First-principles data

According to r2SCAN, an O atom (bonded to 2 Ga and 1 Zn; 3.92 Å from the defect) at interstitial H (charge +1; as a hydroxyl; nearest metals Ga at 2.3 Å, Zn at 2.5 Å, Zn at 2.5 Å, In at 2.6 Å and Zn at 2.7 Å) in a-InGaZnO4 (remark: such values missed their lab check; a learned potential made the glass) has a ¹⁷O NMR quadrupolar coupling parameter C_Q of 5.93 MHz and an electric field gradient asymmetry parameter of 0.30.